Calculated properties

Q: What does PBE0-D4//rev-vdW-DF2 give for solid Si3O2Cl8 (SMILES Cl[Si](Cl)(Cl)O[Si](Cl)(Cl)O[Si](Cl)(Cl)Cl) (molecular crystal, space group Pnma, 4 formula units per primitive cell) (remark: the same calculation in rev-vdW-DF2 missed its lab check on differences between like compounds; melting and decomposition are ignored)?
A: The base-10 logarithm of the vapor pressure in Pa at 50 °C is 0.6.

Q: What does r²SCAN-D4//rev-vdW-DF2 give for solid Fe(C9H10BN6)2 (C9H10BN6 has SMILES c1cnn([BH-](n2cccn2)n2cccn2)c1) (molecular solid, space group: P42/ncm, formula units per primitive cell: 4) (remark: the same calculation in rev-vdW-DF2 missed its lab check on differences between like compounds; melting and decomposition are ignored; this method overstates metal-organics' vapor pressures, on average over tenfold)?
A: The base-10 logarithm of the vapor pressure in Pa at 25 °C is -7.1, the base-10 logarithm of the vapor pressure in Pa at 175 °C is 0.7, the base-10 logarithm of the vapor pressure in Pa at 225 °C is 2.2, the base-10 logarithm of the vapor pressure in Pa at 275 °C is 3.5 and the T_sub(P_vap = 1 Torr) is 494 K.

Q: What does rev-vdW-DF2 give for the In(acac)3 crystal (molecular crystal, space group P21/c, Z = 4 in the primitive cell, hypothetical structure based on the Cr analogue) (remark: this method missed its lab check on differences between like compounds; melting and decomposition are ignored; this method overstates metal-organics' vapor pressures, on average over tenfold; a very soft mode may overstate the entropy and pressure; this functional's sublimation energies depend on the pseudopotentials)?
A: The base-10 logarithm of the vapor pressure in Pa at 75 °C is 0.1, the base-10 logarithm of the vapor pressure in Pa at 125 °C is 2.6 and the base-10 logarithm of the vapor pressure in Pa at 175 °C is 4.6.

Task: estimate the rev-vdW-DF2 result for solid C6H17BClN (SMILES CC[N+]([BH2-]Cl)(CC)CC) (molecular crystal, space group P21, 2 formula units per primitive cell) (remark: this method missed its lab check on differences between like compounds; melting and decomposition are ignored; this functional's sublimation energies depend on the pseudopotentials).
Answer: base-10 logarithm of the vapor pressure in Pa at 25 °C -1.3, base-10 logarithm of the vapor pressure in Pa at 50 °C 0.0, base-10 logarithm of the vapor pressure in Pa at 100 °C 2.1, base-10 logarithm of the vapor pressure in Pa at 150 °C 3.7 and T_sub(P_vap = 1 Torr) 374 K

Q: What does PBE0-D4//rev-vdW-DF2 give for solid Mo(C9H14N2)(CO)5 (C9H14N2 has SMILES C=CCN1[C-]=[N+](CC=C)CC1) (molecular crystal, space group P21/c, 4 formula units per primitive cell, hypothetical packing copied from the W analogue) (remark: the same calculation in rev-vdW-DF2 missed its lab check on differences between like compounds; melting and decomposition are ignored; this method overstates metal-organics' vapor pressures, on average over tenfold)?
A: The base-10 logarithm of the vapor pressure in Pa at 25 °C is -0.5, the base-10 logarithm of the vapor pressure in Pa at 50 °C is 1.0, the base-10 logarithm of the vapor pressure in Pa at 100 °C is 3.4, the base-10 logarithm of the vapor pressure in Pa at 150 °C is 5.2 and the T_sub(P_vap = 1 Torr) is 344 K.

Task: estimate the rev-vdW-DF2 result for solid MgNb2(C2H6O)2(OEt)12 (C2H6O has SMILES CCO) (P-1 molecular solid, Z(prim) = 1, ordered approximant of a disordered structure) (remark: this method missed its lab check on differences between like compounds; melting and decomposition are ignored; this method overstates metal-organics' vapor pressures, on average over tenfold; this functional's sublimation energies depend on the pseudopotentials).
Answer: base-10 logarithm of the vapor pressure in Pa at 25 °C -7.8, base-10 logarithm of the vapor pressure in Pa at 125 °C -0.2, base-10 logarithm of the vapor pressure in Pa at 175 °C 2.3, base-10 logarithm of the vapor pressure in Pa at 225 °C 4.3 and T_sub(P_vap = 1 Torr) 443 K